First-principles data

r²SCAN run on RhSc6Te2 (P-62m, hexagonal) finished: particle elongation (Gibbs–Wulff construction) = 1.51, Wulff shape flatness = 1, percentage area of the main crystallographic form in the equilibrium habit = 62 %, weighted surface energy of the Wulff shape = 0.91 J/m², energy of formation of a 5 nm nanocrystal = -0.704 eV atom⁻¹, equilibrium crystal shape (ECS) sphericity Ψ = 0.91
HSE run on ZrOTe (P4/nmm, tetragonal) finished: theoretical band gap = 1.3 eV
r²SCAN run on AlNaTe2 (I-42d, tetragonal), (110) surface plane finished: adsorption energy of the undissociated H2 molecule with the r²SCAN meta-GGA = -0.07 eV
HSE run on BiNb3O9 (P21/m) finished: theoretical Eg^dir = 3.42 eV, ρ = 6.28 g cm⁻³, E_hull (compound itself excluded from the hull) = 24 meV/atom
r²SCAN+U run on Co6Sr11BaSi12O42 (P1, triclinic) finished: magnetic moment = 0.0 μB per atom
the study of adsorption in HSE06+D4 (starting from r²SCAN's structures) run on GaZrRh2 (I4/mmm, tetragonal), (112) surface plane finished: Cl* adsorption energy ΔE_ads (hybrid DFT, HSE06+D4) = -1.96 eV, ΔE_ads(CO) at the HSE06-D4 level = -1.82 eV, chlorine adsorption energy minus CO adsorption energy from HSE06 with the D4 dispersion correction = -0.14 eV
r²SCAN run on Sc5C2Cl9 (P-1) finished: ρ = 2.56 g cm⁻³, E_hull (compound itself excluded from the hull) = 98 meV/atom, cohesive energy = 4.92 eV atom⁻¹
r²SCAN+rVV10 run on ordered GaSb0.5P0.5 (I-42d, tetragonal), (110) surface plane finished: ionization potential (IP) = 5.1 eV